{"formula": "methylated a-SiO2 slab modeling SiOCH, bearing 2.8 Si-CH3 groups and 1.4 OH groups per nm²", "case": "reaction [C2H3O2]* + Ru(tmm)(CO)3 → [C2H3O2]Ru(tmm)(CO)2* + CO (Ru(tmm)(CO)3 = tricarbonyl(trimethylenemethane)ruthenium) at a full inhibitor layer of acetic acid (bound by AcOH + OH* → C2H3O2* + H2O; 0.7 per nm²), 1.45 nm² slab cell, gas phase at 10 Pa", "xc": "transition-state theory on r2SCAN+rVV10", "remark": "not checked against measurements; an unconfirmed saddle; one patch of a glass that a learned potential made; the slab may have a lower form; with estimated vibrations", "log10 of the prefactor of the reaction from the adsorbed state in s⁻¹ at 250 °C": 13.1, "log10 of the rate constant from the adsorbed state in s⁻¹ at 250 °C": -7.0}
{"formula": "clean (111) facet of Pt", "case": "reaction Hf(NMe2)4 → Hf(NMe2)3* + NMe2* (Hf(NMe2)4 = tetrakis(dimethylamido)hafnium) at a full inhibitor layer of butanethiol (bound by BuSH → C4H9S* + ½ H2; 5.4 per nm²), 1.67 nm² slab cell, gas phase at 10 Pa", "xc": "transition-state theory on r2SCAN+rVV10", "remark": "not checked against measurements; a surface atom is drawn up, over an unknown barrier; from a constrained structure, not a true saddle; with estimated vibrations", "log10 of the prefactor of the reaction from the adsorbed state in s⁻¹ at 250 °C": 7.9, "log10 of the rate constant from the adsorbed state in s⁻¹ at 250 °C": -26.6}
{"formula": "clean (0001) facet of Ru", "case": "reaction [C4H7O]* + Ru(tmm)(CO)3 → [C4H7O]Ru(tmm)(CO)2* + CO (Ru(tmm)(CO)3 = tricarbonyl(trimethylenemethane)ruthenium) at a full inhibitor layer of butanal (bound by butanal → C4H7O* + ½ H2; 3.8 per nm²), 1.57 nm² slab cell, gas phase at 10 Pa", "xc": "transition-state theory on r2SCAN+rVV10", "remark": "not checked against measurements; from a constrained structure, not a true saddle; with estimated vibrations", "log10 of the prefactor of the reaction from the adsorbed state in s⁻¹ at 250 °C": 12.5, "log10 of the rate constant from the adsorbed state in s⁻¹ at 250 °C": -9.2}
{"formula": "amorphous HfO2 with 6.7 OH/nm²", "case": "reaction O-H* + Hf(OtBu)4 → O-Hf(OtBu)3* + tBuOH (Hf(OtBu)4 = tetrakis(tert-butoxo)hafnium) at a full inhibitor layer of ethanol (bound by EtOH + OH* → C2H5O* + H2O; 5.9 per nm²), 1.19 nm² slab cell, gas phase at 10 Pa", "xc": "transition-state theory on r2SCAN+rVV10", "remark": "not checked against measurements; a lower path may exist; crowded by its periodic images; from a constrained structure, not a true saddle; one patch of a glass that a learned potential made; with estimated vibrations", "log10 of the prefactor of the reaction from the adsorbed state in s⁻¹ at 250 °C": 8.8, "log10 of the rate constant from the adsorbed state in s⁻¹ at 250 °C": -42.5}
{"formula": "bare TiN(100)", "case": "reaction WCl5 → WCl4* + Cl* at a full inhibitor layer of aniline (bound by aniline → C6H6N* + ½ H2; 4.5 per nm²), 1.78 nm² cell, gas at 10 Pa", "xc": "transition-state theory on r2SCAN+rVV10", "remark": "not checked against measurements; from a constrained structure, not a true saddle; its electronic state is in doubt; the adsorbed precursor is ionized, so this holds only at about one per cell; the top may be a constrained point on the way into the layer; with estimated vibrations", "log10 of the prefactor of the reaction from the adsorbed state in s⁻¹ at 400 °C": 12.2, "log10 of the rate constant from the adsorbed state in s⁻¹ at 400 °C": 0.4}
{"formula": "a-Si3N4 with 4.3 NH2/nm² and 4.3 NH/nm²", "case": "reaction Mo(MeCp)(CO)2(NO) → Mo(MeCp)(CO)(NO)* + CO (Mo(MeCp)(CO)2(NO) = dicarbonyl(methylcyclopentadienyl)(nitrosyl)molybdenum) at a full inhibitor layer of acetylacetone (enol) (bound by Hacac + NH2* → C5H7O2* + NH3; 3.4 per nm²), less one molecule per cell,, 1.16 nm² slab cell, gas phase at 10 Pa", "xc": "transition-state theory on r2SCAN+rVV10", "remark": "not checked against measurements; an unconfirmed saddle; its edge-sharing tetrahedra may be unusually reactive; one patch of a glass that a learned potential made; the slab has a lower form; with estimated vibrations", "log10 of the prefactor of the reaction from the adsorbed state in s⁻¹ at 250 °C": 12.4, "log10 of the rate constant from the adsorbed state in s⁻¹ at 250 °C": -11.3}
{"formula": "amorphous WO3 with 4.1 OH per nm² (a model of tungsten's native oxide)", "case": "reaction Ru(tmm)(CO)3 → Ru(tmm)(CO)2* + CO (Ru(tmm)(CO)3 = tricarbonyl(trimethylenemethane)ruthenium) at a full inhibitor layer of butylphosphonic acid (bound by BuPO3H2 + OH* → PC4H10O3* + H2O; 1.4 per nm²), 1.46 nm² cell, gas at 10 Pa", "xc": "transition-state theory on r2SCAN+rVV10", "remark": "not checked against measurements; an unconfirmed saddle; one patch of a glass that a learned potential made; with estimated vibrations", "log10 of the prefactor of the reaction from the adsorbed state in s⁻¹ at 250 °C": 13.0, "log10 of the rate constant from the adsorbed state in s⁻¹ at 250 °C": -3.1}
{"formula": "bare W(110)", "case": "reaction Hf(OtBu)4 → C16H35HfO4* + H* (by C-H scission; Hf(OtBu)4 = tetrakis(tert-butoxo)hafnium) at a full inhibitor layer of butylphosphonic acid (bound by BuPO3H2 → PC4H10O3* + ½ H2; 5.4 per nm²), less one molecule per cell,, 1.48 nm² cell, gas at 10 Pa", "xc": "transition-state theory on r2SCAN+rVV10", "remark": "not checked against measurements; from a constrained structure, not a true saddle; the reference layer relaxed to a lower form; with estimated vibrations", "log10 of the prefactor of the reaction from the adsorbed state in s⁻¹ at 250 °C": 9.7, "log10 of the rate constant from the adsorbed state in s⁻¹ at 250 °C": -32.3}
{"formula": "clean (110) facet of Mo", "case": "reaction HfCl4 → HfCl3* + Cl* at a full inhibitor layer of ethanol (bound by EtOH → C2H5O* + ½ H2; 5.9 per nm²), less one molecule per cell,, 1.54 nm² slab cell, gas phase at 10 Pa", "xc": "transition-state theory on r2SCAN+rVV10", "remark": "not checked against measurements; from a constrained structure, not a true saddle; its electronic state is in doubt; the inhibitors move aside, over an unknown barrier; the reference layer relaxed to a lower form; the top may be a constrained point on the way into the layer; with estimated vibrations", "log10 of the prefactor of the reaction from the adsorbed state in s⁻¹ at 250 °C": 12.8, "log10 of the rate constant from the adsorbed state in s⁻¹ at 250 °C": 7.7}
{"formula": "amorphous Al2O3 with 7.2 OH/nm²", "case": "reaction [C5HF6O2]* + MoCl5 → Cl* + [C5HF6O2]MoCl4* at a full inhibitor layer of hexafluoroacetylacetone (enol) (bound by Hhfac + OH* → C5HO2F6* + H2O; 2.7 per nm²), 1.11 nm² slab cell, gas phase at 10 Pa", "xc": "transition-state theory on r2SCAN+rVV10", "remark": "not checked against measurements; from a constrained structure, not a true saddle; one patch of a glass that a learned potential made; the slab has a lower form; with estimated vibrations", "log10 of the prefactor of the reaction from the adsorbed state in s⁻¹ at 400 °C": 10.3, "log10 of the rate constant from the adsorbed state in s⁻¹ at 400 °C": -16.1}
{"formula": "Cu2O(100) model of the Cu native oxide, with 5.6 bridging OH sites per nm²", "case": "reaction MoOF4 → MoOF3* + F*, 1.43 nm² slab cell, gas phase at 10 Pa", "xc": "transition-state theory on r2SCAN+rVV10", "remark": "this method missed its lab check on sticking probabilities; a lower path may exist; an electron probably moves on adsorption; with estimated vibrations", "log10 of the prefactor of the reaction from the adsorbed state in s⁻¹ at 250 °C": 13.0, "log10 of the rate constant from the adsorbed state in s⁻¹ at 250 °C": 3.7}
{"formula": "amorphous TiO2 with 4.1 OH/nm²", "case": "reaction O-[C6H11]* + Ru(EtCp)2 → O-Ru(EtCp)* + [C6H11]EtCp (Ru(EtCp)2 = bis(ethylcyclopentadienyl)ruthenium) at a full inhibitor layer of 3-hexyne (bound by hexyne + H* → C6H11*; 2.7 per nm²), less one molecule per cell,, 1.46 nm² slab cell, gas phase at 10 Pa", "xc": "transition-state theory on r2SCAN+rVV10", "remark": "not checked against measurements; an unconfirmed saddle; one patch of a glass that a learned potential made; with estimated vibrations", "log10 of the prefactor of the reaction from the adsorbed state in s⁻¹ at 250 °C": 12.7, "log10 of the rate constant from the adsorbed state in s⁻¹ at 250 °C": -9.3}
{"formula": "clean (111) facet of Cu", "case": "reaction Ru(tmm)(CO)3 → Ru(tmm)(CO)2* + CO* (Ru(tmm)(CO)3 = tricarbonyl(trimethylenemethane)ruthenium) at a full inhibitor layer of butanethiol (bound by BuSH → C4H9S* + ½ H2; 6.1 per nm²), less one molecule per cell,, 1.48 nm² slab cell, gas phase at 10 Pa", "xc": "transition-state theory on r2SCAN+rVV10", "remark": "not checked against measurements; from a constrained structure, not a true saddle; the inhibitors move aside, over an unknown barrier; with estimated vibrations", "log10 of the prefactor of the reaction from the adsorbed state in s⁻¹ at 250 °C": 13.0, "log10 of the rate constant from the adsorbed state in s⁻¹ at 250 °C": -10.4}
{"formula": "hydroxylated m-ZrO2(-111) with 4.5 bridging OH/nm²", "case": "reaction Ru(tmm)(CO)3 → Ru(tmm)(CO)2* + CO (Ru(tmm)(CO)3 = tricarbonyl(trimethylenemethane)ruthenium) at a full inhibitor layer of acetic acid (bound by AcOH + OH* → C2H3O2* + H2O; 4.5 per nm²), 1.33 nm² slab cell, gas phase at 10 Pa", "xc": "transition-state theory on r2SCAN+rVV10", "remark": "not checked against measurements; from a constrained structure, not a true saddle; with estimated vibrations", "log10 of the prefactor of the reaction from the adsorbed state in s⁻¹ at 250 °C": 13.1, "log10 of the rate constant from the adsorbed state in s⁻¹ at 250 °C": -21.0}
{"formula": "Si(100)(2×1) saturated with one OH/H pair per dimer (all OH on one side of the row)", "case": "reaction Si-H* + aniline → Si-NHPh* + H2, 1.18 nm² slab cell, gas phase at 10 Pa", "xc": "transition-state theory on r2SCAN+rVV10", "remark": "this method missed its lab check on sticking probabilities; with estimated vibrations", "log10 of the prefactor of the reaction from the adsorbed state in s⁻¹ at 250 °C": 12.9, "log10 of the rate constant from the adsorbed state in s⁻¹ at 250 °C": -4.4}
{"formula": "amorphous InGaZnO4 with 6.9 OH per nm²", "case": "reaction O-[C3H9Si]* + HfCl4 → O-HfCl3* + [C3H9Si]Cl at a full inhibitor layer of (dimethylamino)trimethylsilane (bound by SiMe3(NMe2) + H* → SiC3H9* + C2H7N; 3.4 per nm²), 1.16 nm² cell, gas at 10 Pa", "xc": "transition-state theory on r2SCAN+rVV10", "remark": "not checked against measurements; one patch of a glass that a learned potential made; the slab has a lower form; with estimated vibrations", "log10 of the prefactor of the reaction from the adsorbed state in s⁻¹ at 250 °C": 10.6, "log10 of the rate constant from the adsorbed state in s⁻¹ at 250 °C": -6.8}
{"formula": "AlN(0001) with a mixed 3:1 NH2:NH3 termination, one group on every top Al atom", "case": "reaction N-H* + Ru(tmm)(CO)3 → N-Ru(CO)3(tmm·H)* (with one of the surface's NH2 pulled off it and onto the Ru in the product's settled form, so that the unit has no bond to the surface; Ru(tmm)(CO)3 = tricarbonyl(trimethylenemethane)ruthenium), 1.00 nm² slab cell, gas phase at 10 Pa", "xc": "transition-state theory on r2SCAN+rVV10", "remark": "this method missed its lab check on sticking probabilities; a lower path may exist; other bonds change too; the polar slab has an unscreened field; with estimated vibrations", "log10 of the prefactor of the reaction from the adsorbed state in s⁻¹ at 250 °C": 13.2, "log10 of the rate constant from the adsorbed state in s⁻¹ at 250 °C": -10.6}
{"formula": "amorphous MoO3, OH coverage 4.1 nm⁻² (native MoOx model)", "case": "reaction O-[C6H11]* + MoCl5 → O-MoCl4* + [C6H11]Cl at a full inhibitor layer of 3-hexyne (bound by hexyne + H* → C6H11*; 2.7 per nm²), less one molecule per cell,, 1.46 nm² slab cell, gas phase at 10 Pa", "xc": "transition-state theory on r2SCAN+rVV10", "remark": "not checked against measurements; from a constrained structure, not a true saddle; one patch of a glass that a learned potential made; with estimated vibrations", "log10 of the prefactor of the reaction from the adsorbed state in s⁻¹ at 400 °C": 13.2, "log10 of the rate constant from the adsorbed state in s⁻¹ at 400 °C": -2.9}
{"formula": "bare Co(0001)", "case": "reaction [C4H7O]* + Ru(EtCp)2 → EtCp* + [C4H7O]Ru(EtCp)* (Ru(EtCp)2 = bis(ethylcyclopentadienyl)ruthenium) at a full inhibitor layer of butanal (bound by butanal → C4H7O* + ½ H2; 6.1 per nm²), 1.47 nm² cell, gas at 10 Pa", "xc": "transition-state theory on r2SCAN+rVV10", "remark": "not checked against measurements; a structure isn't fully relaxed; a surface atom is drawn up, over an unknown barrier; from a constrained structure, not a true saddle; with estimated vibrations", "log10 of the prefactor of the reaction from the adsorbed state in s⁻¹ at 250 °C": 13.1, "log10 of the rate constant from the adsorbed state in s⁻¹ at 250 °C": -68.7}